Task: estimate the rev-vdW-DF2 result for the band of the Si-O stretch of OH bonded to Si (mixed with the motion of the slab's own bonds; 5 modes per cell) at the reacting site after the step O-SiMe3* + Al2Me6 → O-Al2Me5* + SiMe4 (earlier: SiMe3(NMe2) binds at O-H and loses NMe2 as HNMe2) on (101) surface of α-cristobalite SiO<sub>2</sub> with 4.9 Q³ silanols/nm² (computational cell 1.6 nm² in area) (remark: the product may have lower forms).
Answer: mean bond distance of the stretching bonds 1.635 angstrom